Simulation summary

crystal  space group  system  theory  distance between N and its nearest Sn neighbour [Å]  radial force constant of the shortest N–Sn pair [eV/Å²]  N–Sn distance (2nd to 3rd nearest Sn atoms) [Å]  bond-stretching force constant between nitrogen and each of its 2nd to 3rd closest tin atoms [eV/Å²]  distance between N and its nearest O neighbour [Å]  radial force constant of the shortest N–O pair [eV/Å²]
rutile SnO2  P42/mnm  N on O's site, neutral, 1 unpaired electron  r2SCAN  2.10  10.4  2.11  9.4  2.67  4.5